Calculated properties

monoclinic (P21/c) HfO2 with Mg on 3.12% of the cation sites and Mo on 3.12% of the cation sites, stress-free, one quasi-random Hf30MgMoO64 cell | r2SCAN (remark: not checked against measurements) | ΔE vs. Pca2_1: -59.0 meV per formula unit
N3Nb4 (space group I4/mmm), Mg diffusing interstitially | r2SCAN | net atomic charge of Mg from Bader analysis, lowest-energy state: 1.49 e | local magnetic moment on Mg in the most stable configuration: 0 Bohr magnetons | defect-induced volume change upon relaxation, lowest-energy state: 14.9 Å³ | shortest Mg-N distance in the lowest-energy state: 2.25 Å | shortest Mg-Nb distance in the lowest-energy state: 2.32 Å
reaction Cu(P(CH3)3)(acac)* → Cu(P(CH3)3)* + acac* on Al-terminated θ-CuAl2(001) precovered with 16.4 H per nm², 1.83 nm² cell, acac: acetylacetonate | optB88-vdW//rev-vdW-DF2 (remark: the same calculation in rev-vdW-DF2 missed its lab check on clean surfaces' barriers; the surface itself rearranges; the layer rearranges into a higher form than its reference, and a lower one may exist; may include a further rebuilding of the surface; the clean surface's value is doubtful; further bonds break past the saddle) | coverage-induced shift of the transition-state energy from its clean-surface value, both relative to the gas phase: 1.77 eV
monoclinic HfO2, pair made of Hf-site Ta and interstitial N, charge 0, on the O site with 3 Hf at 2.04 to 2.14 Å, atom: N with 1 O at 1.49 Å, 1 Ta at 2.04 Å and 2 Hf at 2.16 to 2.22 Å, part of the defect | HSE06 ΔSCF on r2SCAN geometries (remark: such values missed their lab check) | N 1s core-level binding energy shift relative to substitutional N on the O site in charge state -1: 2.76 eV
Si3N4 on the polar faces of GaN, Ga atom (bonded to 4 N at 1.94 to 1.97 Å; 3.6 Å from the defect's centre; 4.0 Å into the GaN from the interface at the N face (000-1) of GaN) at interstitial H (charge +1; 5.2 Å into the GaN from the interface at the N face (000-1) of GaN) in a stack | HSE06 ΔSCF (remark: atoms' shifts narrowly missed their lab check; one small model of the interface) | Ga 2p XPS peak shift towards higher binding energy from the mean peak position inside defect-free GaN: 0.53 eV
B2Ti (space group P6/mmm), V_Ti–C complex, C coordination: 3 B, host B off-site | r2SCAN+rVV10 on rescaled r2SCAN geometries (remark: not checked against measurements) | interstitial C–vacancy binding energy without zero-point correction (positive = attractive): 3.65 eV | C–vacancy binding energy (relative to interstitial C, positive for attraction, with r2SCAN ZPE correction): 3.69 eV
AlMo3 (space group Pm-3n), vacancy-mediated Sn diffusion, substituting for Mo, as a complex with a vacant Mo site | PBEsol on r2SCAN geometries (remark: the same calculation in r2SCAN missed its lab check; an upper bound) | Ea for diffusion at constant cv: 2.46 eV
aqueous cleavage of the Si-Si bond of Si(OH)3-SiH2PH2 (a cluster model of phosphorus-doped silicon) by water, in pure water, 3 extra waters treated explicitly, associative pathway other than the most favorable one found | LC-ωPBE-D3(BJ)/SMD//B3LYP-D4 (remark: this method missed its lab check) | Gibbs free energy barrier at 25 °C (largest rise from the reactants or any preceding minimum): 111.8 kJ/mol
F diffusion along the Σ7 (321)[-111] symmetric tilt grain boundary in fcc Ir | PBEsol (remark: the same calculation in r2SCAN missed its lab check) | relative energy of substitutional F, referenced to the most stable F state there: 0.00 eV | energy of substitutional F paired with an Ir-site vacancy, relative to the lowest-energy F state there: 0.54 eV | energy of the F interstitial relative to the lowest-energy F configuration there: 1.18 eV
Mg:HfO2 in the antipolar Pbca phase, 6.25 cation% Mg, with compensating V_O on 3.12% of O sites, lattice-matched to the polar phase's (111) plane under -2% biaxial strain, own minimum-energy orientation, cation disorder from a single Hf30Mg2O62 SQS | r2SCAN (remark: not checked against measurements) | total energy difference with respect to the Pca2_1 ferroelectric film: -24.2 meV per formula unit
α-quartz SiO2(0001) at an F density of 9.7 per nm², etch step (*O)2SiF2 + F(g) → (*O)SiF3 + *O• (F• breaking the Si-O back bond, from the Si side), A = 1.44 nm² per surface cell | rev-vdW-DF2//r2SCAN+rVV10 (remark: not checked against measurements) | E_ads of the reactant prior to reaction (more negative = stronger binding): -0.47 eV | energy change from the separated reactants to the product: -0.82 eV | ΔE (separated reactants → product, best site): -1.04 eV
dissociation of adsorbed SiHCl3 into adsorbed SiHCl2 and Cl on I-covered, Si-terminated tetragonal MoSi2(112) (5.6 I nm⁻²), lateral cell area: 1.24 nm² | harmonic transition-state theory on rev-vdW-DF2 (remark: this method missed its lab check on clean surfaces' barriers; the barrier may be too high, as the path starts above the reactants' lowest state; the surface itself rearranges; the layer rearranges into a higher form than its reference, and a lower one may exist; the search may have missed a lower arrangement of the layer) | log10 of the reactive sticking coefficient at 300 °C, neglecting site blocking by the layer: -16.5
Ca- and Ta-codoped o-HfO2 (Pca2₁), Ca at 6.25% and Ta at 12.5% of the cation sublattice, zero external stress, random alloy modelled by one Hf26Ta4Ca2O64 SQS | r2SCAN+rVV10 (remark: the atoms moved further after the cell was relaxed, which leaves some stress) | Z*(Ta), mean: 6.16 e | Z*(Hf), mean: 5.23 e | Z*(Ca), mean: 2.57 e | Z*(O), mean: -2.59 e
Cl at the Σ5 (210)[001] symmetric tilt grain boundary in bcc W, one solute atom per 0.90 nm² | r2SCAN (remark: not checked against measurements; the fracture surfaces are metastable) | free-surface segregation energy, ΔE_seg^FS, relative to substitutional solute in bulk W, for the lowest-energy site on either fracture surface (negative = segregation favored): -8.07 eV
alpha-Al2O3 (space group R-3c), Ca on Al's site next to Si on Al's site, charge +2, spin 1, about C1 symmetry, nucleus: Al with 6 O at 1.80 to 2.20 Å, 2.2 Å from the atom with the most spin | PBEsol on HSE06 geometries (remark: the isotropic part lacks core polarization) | ²⁷Al isotropic hyperfine coupling constant: -6.85 MHz | b(²⁷Al) = (A∥ − A_iso)/2: 0.07 MHz
4H-CSi (space group P63mc), pair made of Si-site Be and interstitial F, 4H polytype, charge -1, C1 symmetry, local vibrational mode: the 4th highest of 5, mostly of atoms other than the defect's F and Be, in a phonon gap | r2SCAN (remark: its lab check passed, but had no case like this) | ¹²C→¹³C isotope shift of the harmonic frequency for one C atom 1.84 Å from the defect's Be: -11.4 cm⁻¹
diamond cubic Si (space group Fd-3m), S on Si's site next to Sb on Si's site, charge 0, spin 1/2, about C3v symmetry, nucleus: Si with 4 Si at 2.34 to 2.36 Å, 5.83 Å from the atom with the most spin, mean of 3 alike | r2SCAN on HSE06 geometries (remark: the cell is far too small for this state) | Voronoi atomic spin population ρ: 0.005 electrons
In-Zn-O in the amorphous phase (In:Zn at. ratio 2:1), In atom (neighbours O at 2.10, 2.11, 2.21, 2.25 and 2.35 Å; nearest metal Zn at 3.09 Å; 2.03 Å from the defect) at an O vacancy with one H 3.6 Å away (charge 0; as H on metal; the missing O was bonded to 3 In; the metals nearest to the vacant site are In at 2.0 Å, In at 2.0 Å, In at 2.7 Å, In at 3.4 Å and In at 3.5 Å) | LAK on r2SCAN geometries (remark: not checked against measurements; a learned potential made the glass; it may ionize in a larger cell; the isotropic part lacks core polarization; this form is never the stable one in HSE06) | A_iso(¹¹⁵In): 606 MHz | A_min(¹¹⁵In) (hyperfine principal value of smallest magnitude): 575 MHz | intermediate-magnitude principal value of the ¹¹⁵In hyperfine tensor: 578 MHz | largest-magnitude eigenvalue of the In-115 hyperfine matrix: 665 MHz
the reaction CH3OH* → CH2OH* + H* on Ru(0001) precovered with 2.9 tmm per nm², 1.02 nm² cell, tmm: trimethylenemethane | r2SCAN+rVV10//rev-vdW-DF2 (remark: the same calculation in rev-vdW-DF2 missed its lab check on clean surfaces' barriers; it binds differently on the clean surface) | coverage-induced shift of the transition-state energy from its clean-surface value, both relative to the gas phase: 0.58 eV
amorphous phase of In-Ga-Zn-O with 3:1:2 cation stoichiometry, Ga atom (bonded to 5 O; to 4 O without the defect; 2.88 Å from the defect) at interstitial H (charge -1; as a hydroxyl; nearest metals Zn at 2.4 Å, Zn at 2.5 Å, Ga at 2.9 Å, Ga at 3.2 Å and In at 3.3 Å) | HSE06 on r2SCAN geometries (remark: such values missed their lab check; a learned potential made the glass; it may ionize in a larger cell; metals trap two of the electrons, and in HSE06 such forms are almost never as stable as charge +1; includes a lasting rearrangement of the glass) | ⁷¹Ga quadrupole coupling constant (C_Q): 5.3 MHz
gaseous Cr(C2Me2)(CO)4, name: (2-butyne)tetracarbonylchromium | ωB97M-V//ωB97X-D3(BJ) | cation relaxation energy (E_relaxed − E_neutral geometry): -0.38 eV | E(anion//anion) − E(anion//neutral): -0.35 eV
amorphous phase of In-Ga-Zn-O with 1:3:2 cation stoichiometry, Ga atom (bonded to 4 O; 2.90 Å from the defect) at interstitial H (charge +1; as a hydroxyl; nearest metals Ga at 2.3 Å, Zn at 2.4 Å, Zn at 2.5 Å, Zn at 2.7 Å and Ga at 2.9 Å) | LAK on r2SCAN geometries (remark: such values missed their lab check; a learned potential made the glass; includes a lasting rearrangement of the glass; the sign means little, as η is near 1) | ⁷¹Ga quadrupole coupling constant (C_Q): 18.3 MHz
InN(10-10) clean surface, reaction CBr4(g) → CBr3* + Br* (dissociative adsorption; CBr3 goes to the In atom and Br to the N atom) at two bonded surface atoms (bare In and bare N), lateral cell area of 1.61 nm² | transition-state theory on HSE06-D3(BJ)//r2SCAN+rVV10 (remark: r2SCAN+rVV10 missed its lab check on barriers) | log₁₀ of the first-order rate constant for reaction from the adsorbed state, in s⁻¹, at 400 °C: 8.2 | log₁₀ of the first-order rate constant for reaction from the adsorbed state, in s⁻¹, at 550 °C: 9.0 | log₁₀ of the first-order rate constant for reaction from the adsorbed state, in s⁻¹, at 700 °C: 9.6
In-Zn-O in the amorphous phase (In:Zn at. ratio 1:3), O atom (bonded to 3 In and 1 Zn at 2.07 to 2.45 Å), defect-free quenched configuration #7 | LAK on r2SCAN geometries (remark: such values missed their lab check; a learned potential made the glass) | ¹⁷O NMR quadrupolar coupling parameter C_Q: 3.75 MHz